First-principles data

Formula; Symmetry; Case; Method; Remark; Result
antipolar o-ZrO2 (Pbca) with 6.25% of cation sites occupied by Y and 6.25% by Ta; -; zero stress, one Zr28Y2Ta2O64 special quasirandom structure (SQS); LDA; not checked against measurements; energy relative to the polar Pca21 phase -13.7 meV per formula unit
gas-phase dissociation AlPhCl → AlPh + Cl; -; -; B2GP-PLYP-D3(BJ)//ωB97X-D3(BJ); not checked against measurements; bond dissociation energy at 0 K 3.60 eV
methylated amorphous SiO2 with 2.8 Si-CH3/nm² and 1.4 OH/nm² (model of SiOCH); -; reaction FC6H4NH2 → C6H5FN* + H* (by N-H scission, opening one of the surface's Si-O bonds), at a gas pressure of 10 Pa, in a 1.45 nm² simulation cell; transition-state theory on ωB97M-V//r²SCAN+rVV10; "r2SCAN+rVV10 missed its lab check on sticking probabilities; one patch of a glass that a learned potential made; the slab may have a lower form"; "Arrhenius activation energy of the reaction from the adsorbed state (250 °C) 1.40 eV; log10 of the rate constant of the reaction from the adsorbed state in s⁻¹ (250 °C) -1.3; log10 of the reverse rate constant in s⁻¹ (250 °C) 2.4; log10 of the forward rate per site in s⁻¹, ignoring the reverse reaction (250 °C) -6.2"
zinc-blende GaP; F-43m; B on P's site, charge -2; r2SCAN; -; displacement of B from the lattice site 0.00 Å
self-trapped holes (a peroxide at charge +2) in amorphous In-Ga oxide (In:Ga = 3:1); -; on atoms within a few Å of an O site at the top of the valence band, originally bonded to Ga at 1.82 Å, In at 2.06 Å, In at 2.10 Å; HSE06 (relaxed in HSE06); "a learned potential made the glass; not checked against measurements, and a related check on crystals missed; one site in one model; includes a lasting rearrangement of the glass"; effective correlation energy U -0.91 eV
aqueous cleavage of the Ge-Ge bond of GeH2(GeH3)-GeH3 (a cluster model of germanium) by HO2⁻ (keeping its O-O bond); -; direct reaction in 1 M etchant without forming an adduct, 3 extra explicit solvent waters; ωB97M-V/SMD//B3LYP-D4; "this method missed its lab check; ωB97M-V's barriers for Ge and SiGe are far above those from measured etch rates"; "gas-phase electronic part of the Gibbs energy barrier at 25 °C 3.9 kJ/mol; continuum solvation part of the Gibbs energy barrier at 25 °C 62.4 kJ/mol; zero-point part of the Gibbs energy barrier at 25 °C -10.0 kJ/mol; thermal enthalpy part of the Gibbs energy barrier at 25 °C 1.8 kJ/mol; entropic (-TΔS) part of the Gibbs energy barrier at 25 °C 47.5 kJ/mol"
gas-phase electron-impact dissociative ionization SiCl2(CO) + e⁻ → CO⁺ + SiCl2 + 2e⁻; -; -; ωB97M-V//ωB97X-D3(BJ); not checked against measurements; thermochemical threshold energy at 0 K 14.27 eV
amorphous indium gallium zinc oxide with an atomic ratio of In:Ga:Zn = 4:2:3; -; "O atom (bonded to 1 In, 2 Ga and 1 Zn; 3.46 Å from the defect) at interstitial H (charge -1; as a hydroxyl; nearest metals Zn at 2.5 Å, In at 2.7 Å, In at 2.7 Å, In at 2.9 Å and Ga at 3.1 Å)"; HSE06 on r²SCAN geometries; "such values missed their lab check; a learned potential made the glass; it may ionize in a larger cell; metals trap two of the electrons, and in HSE06 such forms are almost never as stable as charge +1; the sign means little, as η is near 1"; quadrupole coupling C_Q of ¹⁷O -2.13 MHz
tetragonal (P42/nmc) Hf0.5Zr0.5O2 with Y on 6.25% of the cation sites, compensating vacancies on 1.56% of the O sites and uncompensated vacancies on 1.56% of the O sites; -; stress-free, one quasi-random Hf15Zr15Y2O62 cell; r2SCAN; "not checked against measurements; the tetragonal cell is distorted, and is tetragonal only on average"; mean optical permittivity 5.01
gaseous AuCl(C2H4); -; name: chloro(ethylene)gold; ωB97M-V//ωB97X-D3(BJ); not checked against measurements; "vertical ionization energy 9.70 eV; adiabatic ionization energy 9.65 eV; vertical electron affinity 0.08 eV; adiabatic electron affinity 0.77 eV; anion vertical detachment energy 2.15 eV"
gaseous Rh(NMe2)⁻; -; anion of: (dimethylamido)rhodium; ωB97M-V//ωB97X-D3(BJ); spin-contaminated; ground-state spin multiplicity 2
hydroxylated (0001) surface of wurtzite ZnO with 5.6 bridging OH groups per nm²; -; MoO2Cl2 adsorbed, 1.08 nm² of surface per supercell; transition-state theory on rev-vdW-DF2//r²SCAN+rVV10; "not checked against measurements; includes a rearrangement of the surface; the polar slab has an unscreened field"; "Arrhenius activation energy of molecular desorption (250 °C) 3.03 eV; log10 of the rate constant of molecular desorption in s⁻¹ (150 °C) -17.9; log10 of the rate constant of molecular desorption in s⁻¹ (250 °C) -11.0; log10 of the rate constant of molecular desorption in s⁻¹ (350 °C) -6.3; log10 of the rate constant of molecular desorption in s⁻¹ (450 °C) -3.0"
C segregated at the Σ9 (114)[1-10] symmetric tilt grain boundary in fcc Cu; -; 1 solute atom per 1.08 nm²; r2SCAN; "only its sign was checked against measurements; the fracture surfaces are metastable"; "Rice-Wang change in the work of separation per solute atom (negative if embrittling) (solute at its most stable site on either fracture surface) -0.56 eV; change in the work of separation per area (solute at its most stable site on either fracture surface) -0.08 J/m²"
gaseous SiH2MeCl; -; name: chloro(methyl)silane; B2GP-PLYP-D3(BJ)//ωB97X-D3(BJ); "not checked against measurements; the ion is at best metastable"; anion vertical detachment energy 1.68 eV
P21/c monoclinic HfO2 with 3.12% Y and 3.12% Sc cation-site substitution and 1.56% compensating O-site vacancies; -; zero stress, one Hf30YScO63 special quasirandom structure (SQS); r²SCAN+rVV10; -; "mean static permittivity (at fixed strain) 17.1; lowest principal static permittivity (at fixed strain) 14.3; middle principal static permittivity (at fixed strain) 17.8; highest principal static permittivity (at fixed strain) 19.1"
spinel NiCo2S4; -; structure optimized with r2SCAN; r²SCAN + Boltzmann transport with a constant mean free path; not checked against measurements; "transverse orbital magnetoresistance Δρ/ρ (averaged over three axes, with field times mean free path at 100 T nm) 2.4 %; transverse orbital magnetoresistance Δρ/ρ (averaged over three axes, with field times mean free path at 1000 T nm) 46 %; longitudinal orbital magnetoresistance Δρ/ρ (averaged over three axes, with field times mean free path at 100 T nm) 0.72 %; longitudinal orbital magnetoresistance Δρ/ρ (averaged over three axes, with field times mean free path at 1000 T nm) 10 %"